| Crystal | Symmetry | Case | Theory | Remark | Ionization energy [eV] |
|---|---|---|---|---|---|
| CdZnO2 | Pna21 | (100) surface, 11.8 Å film | r²SCAN+rVV10 | - | 5.67 |
| (100)-oriented tetragonal BaCdBiF surface | P4/nmm | 6.9 Å film | HSE06 hybrid DFT | - | 3.13 |
| Ge2BiSb3Te8 | Pm | sheet, 2 layers | r²SCAN+rVV10 | doubtful | 5.29 |
| (110)-oriented thortveitite-type cobalt pyroarsenate surface | - | 5.0 Å film | r²SCAN+rVV10 | - | 6.36 |